| compound | symmetry | system | theory | remark | result |
|---|---|---|---|---|---|
| monoclinic (P21/c) Hf0.5Zr0.5O2 with Mg on 6.25% of the cation sites and compensating vacancies on 3.12% of the O sites | - | clamped to the polar phase's (111) plane at +2% biaxial strain, in its own lowest orientation, one quasi-random Hf15Zr15Mg2O62 cell | DFT (r2SCAN) | not checked against measurements | mean static relative permittivity at constant strain 19.9; static κ normal to the film at fixed strain, with the long axis about 55° and the 2-fold axis about 55° off the film normal and the normal in the obtuse angle 19.5; one third of the trace of the optical dielectric tensor 4.68; lowest principal static dielectric constant at constant strain 17.0; intermediate principal low-frequency dielectric constant at constant strain, ionic plus electronic 20.2; largest principal static εr at constant strain 22.5 |
| SrTiO3-based perovskite alloy with 2 La on the Sr sublattice and 2 Sc on the Ti sublattice per 8 formula units | - | one SQS realization, cell and ions fully relaxed at 0 GPa, Cc, axes apc ≤ bpc ≤ cpc | DFT-PBEsol | the same calculation in r2SCAN+rVV10 missed its lab check; the cell is polar, so this may be a frozen ferroelectric's response; its symmetry isn't settled; omits the quantum motion that keeps real SrTiO3 non-polar | soft-mode wavenumber along a 144 cm^-1; frequency of the soft mode polarized along b 144 cm^-1; c-axis soft-mode frequency 59 cm^-1; soft-mode fraction of the ionic dielectric constant along a 0.15; ratio of the soft-mode dielectric strength to the ionic permittivity along b 0.15; fraction of the c-axis ionic permittivity due to the soft mode 0.10 |
| the reaction SiH3OC(CH3)(CHC(CH3)(O))* → acac* + SiH3* on Sc/Si-terminated ScSi(010) (axes c < a < b) | - | acac: acetylacetonate | harmonic transition-state theory on rev-vdW-DF2 | this method missed its lab check on barriers; the program warned about an electronic state; a lower, chelated state may have been missed; it probably has a faster way to split | base-10 logarithm of the forward reaction rate constant in s⁻¹ at 200 °C 11.3; base-10 logarithm of the forward reaction rate constant in s⁻¹ at 300 °C 11.6; base-10 logarithm of the forward reaction rate constant in s⁻¹ at 400 °C 11.9 |
| perovskite BaTiO3 | - | (111) film at 0% biaxial strain, space group Cm, pseudocubic axes a ≤ b ≤ c | DFT-PBEsol | not checked against measurements; functionals give different space groups | cell parameter a 3.980 Å; lattice constant b 3.994 Å; c 3.994 Å; formula-unit volume 63.50 Å³; average M–X–M angle between connected octahedra 172.5 deg; maximum absolute deviation of the lattice angles α, β, γ from 90° 0.1 deg |
| atomic P on the mixed Ni/Si-terminated NiSi(111) surface | - | - | RPBE//rev-vdW-DF2 | the same calculation in rev-vdW-DF2 missed its lab check | E_f (vs. PH3(g), H2(g)) -0.87 eV |
| amorphous In2O3 containing one interstitial O2 molecule | - | at a site beside a void where it rests at charge 0 as a triplet O2 molecule, with O bonded to In at 2.62 Å, In at 2.64 Å, and O bonded to no metal | HISS | a learned potential made the glass; not checked against measurements, and a related check on crystals missed; one site in one model | correlation energy U including structural relaxation 0.80 eV |
| Si dangling bond (backed by two O and one Si) with added F near the interface of SiO2 on Si0.75Ge0.25(110) strained to Si | - | 1.4 Å into the a-SiO2 from interface 1 | HISS | one site in one model; the site was built around H, so may be tight; a lower structure may be missing; not checked against measurements | binding energy with respect to atomic F (positive = exothermic binding), q = 0 → 0 6.68 eV; F binding energy Eb (free-atom reference, EF at the Si0.75Ge0.25 VBM, positive = bound) 6.20 eV; energy released on binding a free F atom with the Fermi level in the middle of the Si0.75Ge0.25 band gap 6.68 eV; binding energy relative to an isolated F atom with the Fermi level at the conduction band minimum of Si0.75Ge0.25 (positive = bound) 6.68 eV |
| dissociation of P(OH)3⁺ into P(OH)2⁺ and OH in the gas phase | - | - | ωB97M-V//ωB97X-D3(BJ) | not checked against measurements | 0 K dissociation energy 2.63 eV |
| oxygen vacancy in amorphous In–Ga–Zn–O (In:Ga:Zn = 2:1:2) | - | sample #2, 161 atoms | HSE06 (relaxed in HSE06) + transition-state theory with r2SCAN prefactors | a learned potential made the glass; not checked against measurements | diffusion activation energy of the defect (charge state +2, 100–400 °C) 1.36 eV; common logarithm of the pre-exponential diffusion constant D₀ in cm² s⁻¹, charge state +2, 100 to 400 °C -1.2 |
| amorphous Si3N4 film surface with NH2 and NH site densities of 4.3 and 4.3 nm⁻², respectively | - | reaction N-H* + HfCl4 → N-HfCl3* + HCl at a full inhibitor layer of methanesulfonic acid (bound by MeSO3H + NH2* → CH3SO3* + NH3; 3.4 per nm²), less one molecule per cell,, supercell area of 1.16 nm² | ωB97M-V//r2SCAN+rVV10 | not checked against measurements; its edge-sharing tetrahedra may be unusually reactive; one patch of a glass that a learned potential made; the slab has a lower form | E(adsorbed products) − E(separated reactants) -0.80 eV; reaction energy to the fully separated products, referenced to the separated reactants -0.35 eV |
| a-HfO2 slab with 6.7 surface OH per nm² | - | reaction O-H* + Hf(NMe2)4 → O-Hf(NMe2)3* + HNMe2 (Hf(NMe2)4 = tetrakis(dimethylamido)hafnium) at a full inhibitor layer of pivalic acid (bound by tBuCOOH + OH* → C5H9O2* + H2O; 3.3 per nm²), less one molecule per cell,, supercell area of 1.19 nm² | r2SCAN+rVV10 | one patch of a glass that a learned potential made | transition-state Bader charge of the reacting O atom -1.35 e; transition-state Bader charge of the reacting H atom 0.45 e; transition-state Bader charge of the reacting Hf atom 2.41 e; transition-state Bader charge of the reacting N atom -1.23 e |
| palladium copper boride (Pd5Cu5B2) | F-43m | r2SCAN lattice parameters and atomic positions | DFT (r2SCAN) | - | Sharvin conductance per unit area through the (001) plane 0.314 ×10¹⁵ S/m²; Sharvin conductance per unit area through the (110) plane 0.335 ×10¹⁵ S/m²; Sharvin conductance per unit area through the (111) plane 0.338 ×10¹⁵ S/m² |
| B20 CoSi | - | r2SCAN lattice parameters and atomic positions | PBEsol + Boltzmann transport with a constant mean free path | the same calculation in r2SCAN missed its lab check; may not be converged | effective carrier density derived from the magnitude of the averaged Hall coefficient at 295 K 0.713 ×10²² cm⁻³; Hall mobility μH at 295 K per nanometer of mean free path 0.877 cm²/(V s) |
| molybdenum silicide (Mo5Si3) | I4/mcm | (100) surface, outer planes as cut: Mo2/Si2/Mo2/Mo2Si2 at depths of 0.0/0.6/1.4/2.2 Å, axes: 9.7 × 9.7 × 4.9 Å | r2SCAN+rVV10//rev-vdW-DF2 | not checked against measurements | γ_surf 3.22 J/m^2 |
| gas-phase reaction Al(CH3CH(CH2)CH3)I2 → Al(CH3CH(CH2)CH3)I + I | - | - | a collision-limit estimate on CCSD(T)//PBE0-D3(BJ) with Lindemann falloff | not checked against measurements | upper bound on the rate constant as log10(k/s⁻¹), 300 °C, 100 Pa N2 -14.6 |
| wet chemical oxidation of the Si-Si bond in silicon (cluster model Si(SiH3)2(OH)-SiH3) by aqueous ClO⁻ | - | with 3 extra water molecules treated explicitly, 1 mol L⁻¹ etchant, oxidation via a multistep mechanism | ωB97M-V/SMD//B3LYP-D4 | this method missed its lab check; the change with temperature is unreliable | Gibbs free energy of activation ΔG‡ at 80 °C for the greatest climb from the reactants or any previously reached minimum 56.5 kJ mol⁻¹; lg(k/s⁻¹) per bond from Eyring theory at 80 °C and c(etchant) = 1 mol/L 4.5 |
| 4H-SiC | - | C-site O adjacent to Si-site As (O(C)–As(Si)), 4H polytype, charge +2, spin 1/2, on the hexagonal site of C and the quasi-cubic site of Si, about Cs symmetry, nucleus: C with 4 Si at 1.86 to 1.90 Å, 4.62 Å from the atom with the most spin, mean of 2 alike | DD-PBE0 on HSE06 geometries | - | A_iso(¹³C) 12.8 MHz; dipolar ¹³C hyperfine coupling constant T (A∥ = a_iso + 2T) 1.86 MHz; local spin population from Voronoi analysis 0.018 electrons |
| α-cristobalite SiO2(101) with 4.9 single silanols per nm² | - | reaction O-SiH3* + H2O + H2O → O-SiH2(OH)* + H2 + H2O (co-reactant's ligand exchange; following O-H* + SiH3(NiPr2) → O-SiH3* + HNiPr2; the grafted Si is bonded to one O of the surface), 1.63 nm² cell | r2SCAN+rVV10 | - | new Si-O bond length in the product 1.62 Å |
| bare Si(100) in the p(2×2) buckled-dimer reconstruction | - | Cl atom (in Cl5Si2; bonded to Si; Cl-Si 2.09 Å) of reacted Si2Cl6 (split into Cl5Si2 (on Si) and Cl (on Si)), surface coverage 0.85 nm⁻² | r2SCAN+rVV10 | other products may be lower | height h above the top non-H atom of the adsorbate-free slab 1.8 Å |
| interstitial H in amorphous In-Zn oxide (In:Zn = 1:5) | - | 150-atom sample no. 1 | hybrid DFT (HSE06) | a learned potential made the glass; not checked against measurements; the RPA puts such levels lower in energy | Ec − E(+1/-1) between the ground-state sites of the two charge states (q = -1: hydride only) -1.01 eV; CTL (+1/-1) depth from the CBM, most stable site at each charge -0.70 eV |
| gas-phase reaction SiH2(NEt2)2 → SiH3(NEt2) + EtN=CHMe | - | - | ωB97M-V//PBE0-D3(BJ) | not checked against measurements | ΔrH(298 K) 144.2 kJ mol⁻¹; G(products) − G(reactants) at 298 K and 1 bar 85 kJ mol⁻¹; G(products) − G(reactants) at 500 K and 1 bar 43 kJ mol⁻¹; G(products) − G(reactants) at 700 K and 1 bar 0.0 kJ mol⁻¹ |
| C2H2/CoSi2(111) (Si-terminated) | - | - | rev-vdW-DF2 | - | ΔZPVE on adsorption 0.11 eV; adsorbate net charge from Bader charge analysis -1.46 e; Δφ on adsorption at 1.12 nm² per adsorbate -0.27 eV; highest-frequency harmonic mode of the adsorbate 2967 cm^-1 |
| monoclinic ZrO2 | P21/c | As on O's site, charge +2, spin 1/2, on the O site with 3 Zr at a mean 2.09 Å, about C1 symmetry, nucleus: O with 3 Zr at 2.10 to 2.23 Å and 1 As at 2.28 Å, 2.28 Å from the atom with the most spin | r2SCAN on HSE06 geometries | this charge is never the stable one | local spin population from Voronoi analysis 0.059 electrons |
| bare molybdenum(110) | - | inhibitor layer of (dimethylamino)dimethyl(octyl)silane (bound by SiMe2(nOct)(NMe2) → SiC12H28N* + ½ H2), supercell area of 1.54 nm² | optB88-vdW//r2SCAN+rVV10 | r2SCAN+rVV10 missed its lab check on layers' densities and losses | saturation coverage, until sites run out or further molecules gain over 1.7 eV less than the first 2.6 molecules per nm² |